Simulation summary

With DFT (r2SCAN), we obtain for PPt₅Zn in P4/mmm, #123 a D(E) averaged from about 0.2 eV below to about 0.2 eV above E_F of 0.420 states/eV per atom.

Calculations on Sc2Pd2Sn in P4/mbm with BLYP yield a D(E) averaged from about 0.2 eV below to about 0.2 eV above E_F of 0.619 states/eV per atom.

Calculations on P₂S₂Te in I4/mmm, #139 with r2SCAN-L yield a D(E) averaged from about 0.2 eV below to about 0.2 eV above E_F of 0.450 states/eV per atom.

With HSEsol+SOC, we obtain for BiRuTi₆ in Pm3̄, #200 (at a pressure of 6 GPa) a D(E) averaged from about 0.2 eV below to about 0.2 eV above E_F of 0.617 states/eV per atom.

Calculations on Mo₅TaTiV in I4mm, #107 with DFT-LDA yield a D(E) averaged from about 0.2 eV below to about 0.2 eV above E_F of 0.674 states/eV per atom.

Calculations on Pd5Ag in P4/mmm with vdW-DF3-opt1 yield a D(E) averaged from about 0.2 eV below to about 0.2 eV above E_F of 1.738 states/eV per atom.

With DFT (r2SCAN), we obtain for ScTa2Ga4 in I4/mmm (+1.5% biaxial strain in the (001) plane) a D(E) averaged from about 0.2 eV below to about 0.2 eV above E_F of 0.365 states/eV per atom, an elastic strain energy of 6.882 meV per atom and an average in-plane normal stress (+ tensile, − compressive) of 4.174 GPa.

With DFT-LDA, we obtain for NbPt2SSe5 in P3m1 a D(E) averaged from about 0.2 eV below to about 0.2 eV above E_F of 0.308 states/eV per atom.